First-principles data

crystal & system & method & remark & transition level above valence band of amorphous InGaZnO4 (-1/-2) [eV] & transition level below conduction band of amorphous InGaZnO4 (-1/-2) [eV] & transition level above valence band of amorphous SiO2 (-1/-2) [eV] & transition level below conduction band of amorphous SiO2 (-1/-2) [eV] \\
\hline
interstitial O near the interface of amorphous SiO2 on amorphous InGaZnO4 (model 2) & in amorphous InGaZnO4, 1.1 Å from interface 2, coordinated by 2 In and 1 Zn in charge state +2 and by 2 In and 1 Zn in charge state -2 & DFT-HSE06 & one site in one model; a metastable level; not converged with the cell's size; this method missed its lab check & 1.48 & 1.15 & 2.21 & 5.26 \\